wurtzite Al0.75Sc0.25N with 8.33% Y on the cation sublattice, (0001) film, equibiaxial strain -3%, one SQS realization (Al32Sc12Y4N48), lowest unconstrained path found for polarization switching in 48 f.u. | r2SCAN+rVV10 | V‡ per cation site: 23.12 Å3 | transition-state c/a ratio: 1.652 | calculated energy band gap (at the transition state): 3.5 eV
La7Pd3 (space group #186) | r2SCAN | unit-cell parameter a: 10.362 Å | unit-cell edge length c: 6.631 Å